Computed values

* the aqueous cleavage of the Ge-N bond of Ge(OH)3-NHGe(OH)3 (a cluster model of the oxidised surface of a nitride of Ge) by HF2⁻, 3 further explicit waters, etchant at 1 mol/L, an alternative to the lowest path found, associative path: LC-ωPBE-D3(BJ)/SMD//B3LYP-D4 (remark: this method missed its lab check) Gibbs energy barrier at 25 °C (largest rise from the reactants or any minimum reached first) 35.6 kJ/mol
* aqueous cleavage of the Si-O bond of Si(CH3)-O at a corner of the cage Si4O6, whose other corners bear H (a cluster model of a low-k organosilicate) by water, direct reaction in pure water with 3 more waters included explicitly, no intermediate adduct: PBE0-D3(BJ)/SMD//B3LYP-D4 (remark: this method missed its lab check) Gibbs energy barrier at 25 °C (largest rise from the reactants or any minimum reached first) 79.8 kJ/mol, log10 of the Eyring rate per bond in s⁻¹ (25 °C, in pure water) -1.2
* the aqueous cleavage of the Si-O bond of Si(OH)3-OH by HF with H3O⁺, 3 further explicit waters, etchant at 1 mol/L, its parts already together, associative path: PBE0-D3(BJ)/SMD//B3LYP-D4 (remark: this method missed its lab check) Gibbs energy barrier at 25 °C (largest rise from the reactants or any minimum reached first) 61.9 kJ/mol, log10 of the Eyring rate per bond in s⁻¹ (25 °C, 1 mol/L of preassociated etchant) 1.9
* aqueous cleavage of the Si-O bond of Si(OH)3-OH by H2O2 (keeping its O-O bond), associative attack at 1 molar etchant, with 3 more water molecules included explicitly: ωB97M-V/SMD//B3LYP-D4 (remark: this method missed its lab check) Gibbs energy barrier at 25 °C (largest rise from the reactants or any minimum reached first) 77.3 kJ/mol, log10 of the Eyring rate per bond in s⁻¹ (25 °C, 1 mol/L of etchant) -0.8, log10 of the second-order Eyring rate constant per bond in L mol⁻¹ s⁻¹ (25 °C, dilute limit) -0.8
* Si–O bond cleavage in Si(OH)2F-OSi(OH)3 (a cluster model of SiO2) by HF2⁻ in aqueous solution, associative attack at 1 molar etchant, with 3 more water molecules included explicitly: PBE0-D3(BJ)/SMD//B3LYP-D4 (remark: this method missed its lab check) Gibbs energy barrier at 25 °C (largest rise from the reactants or any minimum reached first) 49.2 kJ/mol, log10 of the Eyring rate per bond in s⁻¹ (25 °C, 1 mol/L of etchant) 4.2
* the aqueous cleavage of the Si-Si bond of Si(SiH3)(PH2)(OH)-SiH3 (a cluster model of silicon with phosphorus) by F⁻, 3 further explicit waters, etchant at 1 mol/L, an alternative to the lowest path found, associative path: LC-ωPBE-D3(BJ)/SMD//B3LYP-D4 (remark: this method missed its lab check) Gibbs energy barrier at 25 °C (largest rise from the reactants or any minimum reached first) 91.4 kJ/mol
* aqueous-phase scission of the gallium–antimony bond in Ga(OH)2(H2O)-SbH2 (a molecular model for GaSb) by H3PO4, 3 additional explicit waters, etchant concentration 1 mol/L, via initial coordination of the entering group to the metal: ωB97M-V/SMD//B3LYP-D4 (remark: this method missed its lab check; the metal has fewer neighbors than in many solids, so may react far more easily than its film; the metal may hold too few waters; ωB97M-V's barriers on metals are below measured ones) Gibbs energy barrier at 25 °C (largest rise from the reactants or any minimum reached first) 91.4 kJ/mol, log10 of the Eyring rate per bond in s⁻¹ (25 °C, 1 mol/L of etchant) -3.2
* the aqueous cleavage of the Si-N bond of Si(NHSiH3)2(OH)-NHSiH3 (a cluster model of silicon nitride) by water (helped by F⁻), 3 further explicit waters, etchant at 1 mol/L, associative path: r2SCAN-D4/SMD//B3LYP-D4 (remark: this method missed its lab check; ωB97M-V's Si-N barriers are far below those from measured etch rates) Gibbs energy barrier at 25 °C (largest rise from the reactants or any minimum reached first) 86.2 kJ/mol, log10 of the Eyring rate per bond in s⁻¹ (25 °C, 1 mol/L of etchant) -2.3